optPBE-vdW predicts that HfCo₂P₂ (I4/mmm) has a density of states within about 0.2 eV of the Fermi energy of 0.474 states/eV per atom, an electron spin polarization in an energy window around EF of -14.49 %, a max. atomic spin moment ms of 0.496 Bohr magnetons, a MCA energy (positive for easy-axis anisotropy) of 0.030 meV atom⁻¹, a magnetocrystalline anisotropy constant K (K > 0 for an easy axis) of 0.370 MJ/m³ and a μ_orb of the most magnetic element of 0.024 Bohr magnetons.
r2SCAN+D3(BJ) gives NbS₂ (P6̄m2) a density of states within about 0.2 eV of the Fermi energy of 0.875 states/eV per atom and an average electron speed at the Fermi level of 2.356 10⁵ m/s.
LAK gives BaOsN₃ (Pmc2₁) (fixed BaFeN₃ cell) a density of states within about 0.2 eV of the Fermi energy of 0.236 states/eV per atom.
v2-sregTM predicts that full-Heusler MnCo₂Al has a density of states within about 0.2 eV of the Fermi energy of 0.490 states/eV per atom, an average electron speed at the Fermi level of 1.699 10⁵ m/s, an electron spin polarization in an energy window around EF of 86.98 % and a max. atomic spin moment ms of 2.594 Bohr magnetons.